First-principles data

1. Mg2RuSi2 in C2/m: DFT-r2SCAN average volume per atom 16.4 Å^3/atom
2. Cu₂CdO₄ in I4₁/a: AMSET without the carriers' screening of phonons (r²SCAN's bands fitted to HSE06's, with spin-orbit coupling) n-type carrier mobility at 600 K computed with AMSET 10 cm2/V·s, n-type PF_max at 600 K calculated with AMSET 13.6 μW/(cm K²), Seebeck coefficient calculated with AMSET at 600 K and an electron concentration of 10¹⁹ cm⁻³ -459 μV K⁻¹, peak n-type ZT at 600 K with an assumed lattice thermal conductivity 0.55, μe (AMSET, 600 K, second-best axis) 13 cm2/V·s, 1/τ_POP (electrons, pure crystal, 600 K) 106.9 per ps
3. Ca₂LaRuO₆ in Pc: DFT-r2SCAN attenuation length at a wavelength of 30.4 nm from time-dependent DFT 14.2 nm, attenuation length at a wavelength of 58.4 nm from time-dependent DFT 9.2 nm, 30.4 nm reflectivity calculated with time-dependent DFT 3.1 %, 58.4 nm reflectivity calculated with time-dependent DFT 5.7 %
4. Fe₆GaAl₅ in Cmmm: DFT-r2SCAN calculated density 5.84 g/cm³, energy relative to the most stable decomposition products -4 meV atom⁻¹, cohesive energy of the solid 4.30 eV/atom, density of states at the Fermi energy 0.22 per eV per atom
5. Ca₄Al₂Si₂O₁₁ in R3̄c: DFT-r2SCAN calculated density 3.62 g/cm³, energy relative to the most stable decomposition products 38 meV atom⁻¹, cohesive energy of the solid 6.24 eV/atom
6. Ag₂In₂GeS₆ in Cc: r²SCAN+rVV10 average volume per atom 23.0 Å^3/atom
7. (100)-oriented Ag₅Te₄ surface in I4/m: r²SCAN+rVV10 vacuum work function 4.90 eV
8. SrLaFeSnO6 in Pc: r²SCAN+U shear modulus of elasticity 81 GPa, tensile modulus 209 GPa
9. (202̄1)-oriented Ti₆Si₂B surface in P6̄2m: DFT-r2SCAN surface formation energy 2.43 J/m2
10. (102)-oriented CdSnAsP surface in I2₁2₁2₁: DFT-r2SCAN surface formation energy 0.64 J/m2
11. TiW₇ in P4/mmm: optB86b-vdW calculated density 17.56 g/cm³, energy relative to the most stable decomposition products 0 meV atom⁻¹, density of states at the Fermi energy 0.40 per eV per atom
12. Ga₃O₃(AsO₄) in R3m, (112̄3)-oriented surface: DFT-r2SCAN (remark: may be polar) surface formation energy 1.35 J/m2
13. LiCaBi in Pnma: G0W0@r²SCAN (with r²SCAN's spin-orbit coupling added) minimum vertical band gap from one-shot GW with spin-orbit coupling 1.04 eV, theoretical minimum direct gap minus fundamental gap from G0W0 with spin-orbit coupling 0.02 eV
14. BiSc₃Te₂ in Cmcm: r²SCAN+rVV10, harmonic lowest optical phonon frequency ω_opt(Γ) in r2SCAN (< 0 if imaginary) 77 cm⁻¹, largest vibrational wavenumber at the Brillouin-zone centre (r2SCAN, LO shift omitted) 235 cm⁻¹, minimum r2SCAN phonon frequency at cell-doubling zone-boundary points (negative if imaginary) 52 cm⁻¹, largest imaginary phonon frequency (r2SCAN, given as negative, 0 if none) 0 cm⁻¹, highest phonon frequency calculated with r2SCAN 238 cm⁻¹, average phonon frequency (r2SCAN) 142 cm⁻¹
15. Ti₃AlC₄ in Pm3̄m: DFT-r2SCAN average volume per atom 10.0 Å^3/atom
16. AgBiO₂ in P2₁/m: r²SCAN+rVV10 with the gap of HSE06, with independent particles extinction coefficient k of the film at 633 nm 0.00, optical constant n of the film at a wavelength of 633 nm 2.53
17. (221̄)-oriented ScHf₆N surface in C2/c: DFT-r2SCAN surface formation energy 1.97 J/m2
18. (111)-oriented Ba₂PdGa₇ surface in P4̄m2: DFT-r2SCAN surface formation energy 0.79 J/m2
19. AgCuZnGeTe₄ in I4̄: DFT-r2SCAN r2SCAN electron-phonon coupling constant λ at a doping of 0.1 holes per atom 0.33, r2SCAN ωln for hole doping of 0.1 per atom 7.8 meV, anisotropic Tc at a doping of 0.1 holes per atom (r2SCAN) 0.1 K, superconducting Tc at 0.1 holes/atom (r2SCAN) 0.0 K
20. La3InTe6 in Pnnm: DFT-r2SCAN ion-clamped dielectric constant 11.44
21. TmS in Fm-3m: DFT-r2SCAN spread of the SC gap Δ(k) over the FS (r2SCAN, incl. any SOC correction) 60 %, clean-limit London penetration depth (r2SCAN, with any spin-orbit correction) 36 nm, r2SCAN superconducting coherence length in the clean limit, including any spin-orbit correction 196 nm, λep⟨(ħω)²⟩ in r²SCAN, including any correction for spin–orbit coupling 202 meV², Allen–Dynes logarithmic average frequency 11.3 meV
22. (102)-oriented LaPt₂Si₂ surface in P4/nmm: DFT-r2SCAN surface formation energy 1.40 J/m2
23. Ir₅Pt in P4/mmm: the Boltzmann equation for a metal (on r²SCAN's electron-phonon coupling, with PBEsol's spin-orbit correction) electron MFP at 300 K (r²SCAN, incl. SOC correction if any) 5.5 nm, phonon contribution to the electrical resistivity at 300 K at the r2SCAN level, with any spin-orbit coupling (SOC) correction included 10.11 uOhm cm, line resistivity at 8 nm linewidth and 300 K (square cross-section, r2SCAN with any spin-orbit coupling correction) 13.1 uOhm cm, electron momentum relaxation time at 300 K (Drude model) 8.4 fs, ratio of worst-direction to best-direction resistivity in r2SCAN, after any SOC correction 1.41, electrical resistivity due to phonon scattering at 300 K in the direction of highest conductivity (r²SCAN plus any spin-orbit coupling correction) 9.13 uOhm cm
24. Mn₂SiO₄ in I4̄2d: DFT-HSE06 theoretical electronic band gap 3.92 eV